Computed values

We ran r²SCAN on the (11$\bar{2}$0) face of CdSTe$_{2}$Zn$_{2}$ (space group P3m1, No. 156) (8.5 Å slab) and found that its electron affinity is 3.63 eV.